DFT results

Calculations on trigonal Pt2V4C3(0001) surface (P-3m1, trigonal) (sites: 2) with RPA, on RPBE's structures yield an E_ads^RPA(CO) of -0.76 eV.